{"compound": "Sr₂CaMgSn₂", "space_group": "No. 115", "method": "r2SCAN meta-GGA", "calculated band gap [eV]": 0.47}
{"compound": "GdOsH₆", "space_group": "No. 160", "method": "r2SCAN meta-GGA", "volume per atom [Å³/atom]": 10.8}
{"compound": "AgLuS₂", "space_group": "No. 109", "method": "r2SCAN meta-GGA", "E_f [eV atom⁻¹]": -1.49}
{"compound": "rock salt lanthanum monosulfide", "space_group": "No. 225", "method": "r2SCAN, Reuss's bound at 300 K", "bulk modulus (Reuss bound) at room temperature calculated with r²SCAN [GPa]": 80.5, "lab value": "bulk modulus = 89 GPa"}